Calculated properties

## TiSiGe (001) surface (P2/c, #13), d_slab = 6.0 Å
GGA-PBE results
remark: doubtful: it includes the strain energy of another functional's geometry
surface energy: 1.7 J/m²

## HfVS4 (C2/m), sheet, 2 layers
r²SCAN results
N(E) within ~0.2 eV of E_F: 0.293 states/eV per atom
spin polarization near E_F: 93.32 %
largest atomic spin magnetic moment: 1.115 μ_B